{"formula": "GaAl2AsSb2", "sg": "P3m1", "case": "-1.5% biaxial strain in the (0001) plane", "xc": "LDA", "strain energy per atom [meV/atom]": 5.098, "mean in-plane stress σ∥ (positive = tensile) [GPa]": -2.147}
{"formula": "In3AlSb4", "sg": "Pm", "xc": "PBE", "average volume per atom [Å³ per atom]": 34.8}
{"formula": "iron vanadium arsenide (FeVAs2)", "sg": "Pmn21", "xc": "PBEsol", "average DOS within approximately ±0.2 eV of the Fermi level [states/eV per atom]": 0.797, "DOS spin polarization near EF [%]": 2.01, "largest local magnetic moment (spin contribution) [μB]": 1.763}
{"formula": "GeSn2N4", "sg": "P21/m", "case": "+2% uniaxial strain along [001]", "xc": "HSE06@PBE", "calculated minimum direct energy gap [eV]": 1.740}
{"formula": "ordered Hf0.75Zr0.25Se2", "case": "nanosheet", "xc": "RPBE+SOC", "calculated band gap [eV]": 0.42}
{"formula": "GeBiSbTe4", "case": "nanosheet, +1.5% uniaxial strain along a shortest lattice vector", "xc": "HSE06@PBE", "calculated band gap [eV]": 0.67}
{"formula": "bismuth lead tantalum oxide (BiPb2TaO6)", "sg": "Pmm2", "xc": "PBEsol", "calculated minimum direct energy gap [eV]": 1.630}
{"formula": "PbTiO3 (lead titanium oxide)", "sg": "Imma", "xc": "PBE", "formation energy from the elements [eV per atom]": -2.30, "experiment": "PbTiO3 (distorted CaTiO3 type, P4mm): formation enthalpy -286.5 kcal/mol (298 K)"}